At the vdW-DF2 level, RuCp2 adsorbed on Pt(111), with a quarter layer of O in fcc hollows (2×2) (coverage 0.94 per nm², intact) (remark: partly dissociated, with a bond stretched by over 18%; a bond of the surface opens) shows a shortest bond from adsorbate C to surface Pt of 2.14 Å.